Simulation summary

formula & space group & system & theory & remark & result \\
\hline
Pb₂Ge₅Si₅ & P3m1 & -1.6% biaxial strain in the (0001) plane & PBEsol & - & cell volume per atom 23.6 Å3/atom \\
Cs₂PtI₃F₃ & Fmm2 & - & PBEsol & doubtful: the gap is so narrow that the bands may be inverted & electron band mass 0.21 m0 \\
HfV₂N₃ & I4/mmm & - & WC & doubtful: it includes the strain energy of another functional's geometry & heat of formation -1.31 eV per atom \\
MoTiS₄ & P-4m2 & - & PET-OMat-S (machine-learned potential) & without LO-TO splitting & top zone-centre optical mode 383 1/cm \\